First-principles data

According to r2SCAN meta-GGA, RbCaIrH₆ [F-43m] has a cohesive energy per atom with spin-orbit coupling (SOC) of 3.12 eV atom⁻¹. According to r²SCAN+rVV10, sodium hexachlorohafnate [R-3] has a cohesive energy per atom with spin-orbit coupling (SOC) of 3.99 eV atom⁻¹. According to r2SCAN meta-GGA, La8MgHf4O20 [Pm] has a cohesive energy per atom with spin-orbit coupling (SOC) of 7.04 eV atom⁻¹. According to r2SCAN meta-GGA, LaOsO₅ [C2/c] has a cohesive energy per atom with spin-orbit coupling (SOC) of 5.70 eV atom⁻¹. At the r2SCAN meta-GGA level, K₃NaOsO₆ [R-3c] shows a cohesive energy per atom with spin-orbit coupling (SOC) of 4.17 eV atom⁻¹. At the r²SCAN+rVV10 level, ZrW2O8 [P-3m1] shows a cohesive energy per atom with spin-orbit coupling (SOC) of 6.71 eV atom⁻¹. At the r²SCAN+rVV10 level, C9H11Cl3N6Pt [P21/m] shows a cohesive energy per atom with spin-orbit coupling (SOC) of 4.54 eV atom⁻¹. At the r2SCAN meta-GGA level, Ta₉O₂₁(PO₄) [I-4] shows a cohesive energy per atom with spin-orbit coupling (SOC) of 7.10 eV atom⁻¹. At the r2SCAN meta-GGA level, TaNiRuZn [F-43m] shows a cohesive energy per atom with spin-orbit coupling (SOC) of 5.20 eV atom⁻¹. At the r2SCAN meta-GGA level, Li₃PtO₄ [P2/c] shows a cohesive energy per atom with spin-orbit coupling (SOC) of 4.17 eV atom⁻¹. According to r2SCAN meta-GGA, trihafnium tetranitride [Pnma] has a cohesive energy per atom with spin-orbit coupling (SOC) of 7.19 eV atom⁻¹. At the r2SCAN meta-GGA level, titanite-type CaAlTaO₅ shows a cohesive energy per atom with spin-orbit coupling (SOC) of 6.74 eV atom⁻¹. According to r2SCAN meta-GGA, Hf₂ON₂ [P1] has a cohesive energy per atom with spin-orbit coupling (SOC) of 7.29 eV atom⁻¹. According to r2SCAN meta-GGA, orthorhombic aluminium tungstate has a cohesive energy per atom with spin-orbit coupling (SOC) of 6.35 eV atom⁻¹. At the r2SCAN meta-GGA level, YCuHfS₄ [Imma] shows a cohesive energy per atom with spin-orbit coupling (SOC) of 5.35 eV atom⁻¹. According to r²SCAN+rVV10, KPtH₂Cl₈ [P-1] has a cohesive energy per atom with spin-orbit coupling (SOC) of 2.65 eV atom⁻¹.